crystal & symmetry & case & theory & remark & result \\
\hline
TiC & Fm-3m & Cu in solid solution, rich limits from the elemental reference phases or the onset of spontaneous vacancy formation, neglecting secondary compound phases & RPBE on r2SCAN geometries & the same calculation in r2SCAN missed its lab check; this route is in doubt & equilibrium activation energy of diffusion by Ti vacancies, from its most stable site (Ti-rich) 8.29 eV; equilibrium activation energy of diffusion by Ti vacancies, from its most stable site (C-rich) 6.78 eV \\
TiSi2 & Fddd & dissolved Co, rich limits set by the pure elements or spontaneous vacancies, ignoring other compounds & PBEsol on r2SCAN geometries & the same calculation in r2SCAN missed its lab check; this route is in doubt & equilibrium activation energy of diffusion by Ti vacancies, from its most stable site (Ti-rich) 9.02 eV; equilibrium activation energy of diffusion by Si vacancies, from its most stable site (Ti-rich) 2.17 eV; equilibrium activation energy of diffusion by Ti vacancies, from its most stable site (Si-rich) 5.93 eV; equilibrium activation energy of diffusion by Si vacancies, from its most stable site (Si-rich) 5.11 eV \\
Ti5Si3 & P63/mcm & Cu in solid solution, rich limits from the elemental reference phases or the onset of spontaneous vacancy formation, neglecting secondary compound phases & RPBE on r2SCAN geometries & the same calculation in r2SCAN missed its lab check & equilibrium activation energy of diffusion by Ti vacancies, from its most stable site (Ti-rich) 6.43 eV; equilibrium activation energy of diffusion by Ti vacancies, from its most stable site (Si-rich) 3.67 eV \\
TiB2 & P6/mmm & W in solid solution, rich limits from the elemental reference phases or the onset of spontaneous vacancy formation, neglecting secondary compound phases & optB86b-vdW on r2SCAN geometries & the same calculation in r2SCAN missed its lab check; may not be converged with the cell's size; this route is in doubt & equilibrium activation energy of diffusion by Ti vacancies, from its most stable site (Ti-rich) 12.31 eV; equilibrium activation energy of diffusion by Ti vacancies, from its most stable site (B-rich) 9.02 eV \\
Ti2N & P42/mnm & Co in solid solution, rich limits from the elemental reference phases or the onset of spontaneous vacancy formation, neglecting secondary compound phases & RPBE on r2SCAN geometries & the same calculation in r2SCAN missed its lab check & equilibrium activation energy of diffusion by Ti vacancies, from its most stable site (Ti-rich) 5.71 eV; equilibrium activation energy of diffusion by Ti vacancies, from its most stable site (N-rich) 3.40 eV \\
TiN & Fm-3m & Si in solid solution, rich limits from the elemental reference phases or the onset of spontaneous vacancy formation, neglecting secondary compound phases & PBEsol on r2SCAN geometries & the same calculation in r2SCAN missed its lab check & equilibrium activation energy of diffusion by Ti vacancies, from its most stable site (Ti-rich) 6.04 eV; equilibrium activation energy of diffusion by N vacancies, from its most stable site (Ti-rich) 4.09 eV; equilibrium activation energy of diffusion by Ti vacancies, from its most stable site (N-rich) 3.50 eV; equilibrium activation energy of diffusion by N vacancies, from its most stable site (N-rich) 11.71 eV \\